α-cristobalite SiO₂(101) slab bearing 4.9 single silanols (≡Si-OH) per square nanometer of surface, band of the bend of CH bonded to two C and Ir (the highest in wavenumber of 5 such; 3 modes per cell) at the reacting site after the step O-H* + Ir(MeCp)(chd) → O-Ir(chd)* + MeCpH (chd = 1,3-cyclohexadiene), cell area 1.6 nm² | GGA-PBEsol (remark: such values missed their lab check in r2SCAN+rVV10; the product may have lower forms) | mean harmonic wavenumber weighted by IR intensity 1076 1/cm